Calculated properties

1. alpha-Al2O3 [R-3c], Sn on Al's site, charge 0, spin 1/2, about C3 symmetry, nucleus: O with 4 Al at 1.86 to 2.01 Å, 3.2 Å from the atom with the most spin, mean of 3 alike: DD-PBE0 on HSE06 geometries (remark: this charge is never the stable one) ¹⁷O isotropic hyperfine coupling constant -7.37 MHz, anisotropic ¹⁷O hyperfine coupling constant b (A∥ = a + 2b) -1.05 MHz, nuclear quadrupole coupling constant of ¹⁷O 2.19 MHz, net spin within the atom's Voronoi cell 0.013 electrons
2. α-quartz O2Si, pair made of a P dopant on a Si site and a H interstitial, charge +1, spin 1/2, about C1 symmetry, nucleus: O with 1 P at 1.55 Å and 1 Si at 1.68 Å, 1.55 Å from the atom with the most spin: r2SCAN on HSE06 geometries (remark: this charge is never the stable one; in a test radical the isotropic part was over 25% off the all-electron value) ¹⁷O isotropic hyperfine coupling constant -28.9 MHz, anisotropic ¹⁷O hyperfine coupling constant b (A∥ = a + 2b) -20.2 MHz
3. monoclinic HfO2 [#14], Fe interstitial, charge -1, spin 1/2, about C1 symmetry, nucleus: O with 3 Hf at 2.05 to 2.15 Å, 2.77 Å from the atom with the most spin: PBEsol on HSE06 geometries ¹⁷O isotropic hyperfine coupling constant -17.8 MHz, anisotropic ¹⁷O hyperfine coupling constant b (A∥ = a + 2b) -4.01 MHz, nuclear quadrupole coupling constant of ¹⁷O 0.91 MHz, net spin within the atom's Voronoi cell 0.030 electrons
4. B4 OZn, N dopant on an O site, charge +1, spin 1, about C1 symmetry, nucleus: O with 4 Zn at 1.96 to 1.99 Å, 3.15 Å from the atom with the most spin: DD-PBE0 on HSE06 geometries (remark: this charge is never the stable one) ¹⁷O isotropic hyperfine coupling constant -2.79 MHz, anisotropic ¹⁷O hyperfine coupling constant b (A∥ = a + 2b) -3.64 MHz, nuclear quadrupole coupling constant of ¹⁷O -0.82 MHz, net spin within the atom's Voronoi cell 0.038 electrons
5. GaInO4Zn [#10], Tc dopant on a Ga site, Ga and Zn ordered in rows, charge +3, spin 1/2, about Cs symmetry, nucleus: O with 1 Tc at 1.78 Å and 2 Zn at 2.12 Å, 1.78 Å from the atom with the most spin: DD-PBE0 on HSE06 geometries ¹⁷O isotropic hyperfine coupling constant -11.1 MHz, anisotropic ¹⁷O hyperfine coupling constant b (A∥ = a + 2b) -24.8 MHz, nuclear quadrupole coupling constant of ¹⁷O 5.98 MHz, net spin within the atom's Voronoi cell 0.132 electrons
6. sinoite (N2OSi2), pair made of a C dopant on a N site and a C dopant on a N site, charge +1, spin 1/2, about C1 symmetry, nucleus: O with 2 Si at 1.61 to 1.63 Å, 2.82 Å from the atom with the most spin: PBEsol on HSE06 geometries (remark: this charge is never the stable one) ¹⁷O isotropic hyperfine coupling constant -0.52 MHz, anisotropic ¹⁷O hyperfine coupling constant b (A∥ = a + 2b) -6.04 MHz, nuclear quadrupole coupling constant of ¹⁷O -4.67 MHz, net spin within the atom's Voronoi cell 0.034 electrons
7. monoclinic ZrO2 [P21/c], vacancy of Zr, charge -3, spin 1/2, about C1 symmetry, nucleus: O with 2 Zr at 1.92 to 1.96 Å, 2.86 Å from the atom with the most spin: DD-PBE0 on HSE06 geometries (remark: this charge is never the stable one) ¹⁷O isotropic hyperfine coupling constant -3.94 MHz, anisotropic ¹⁷O hyperfine coupling constant b (A∥ = a + 2b) -2.61 MHz, nuclear quadrupole coupling constant of ¹⁷O 1.36 MHz, net spin within the atom's Voronoi cell 0.012 electrons
8. beta-Ga2O3, pair made of a F dopant on an O site and a Ga vacancy, charge 0, spin 1, on the Ga site with 4 O at a mean 1.84 Å and the O site with 3 Ga at a mean 1.91 Å, about C1 symmetry, nucleus: O with 2 Ga at 1.98 Å, with the most spin: DD-PBE0 on HSE06 geometries ¹⁷O isotropic hyperfine coupling constant -23.4 MHz, anisotropic ¹⁷O hyperfine coupling constant b (A∥ = a + 2b) -68.1 MHz, nuclear quadrupole coupling constant of ¹⁷O -14.9 MHz, net spin within the atom's Voronoi cell 0.944 electrons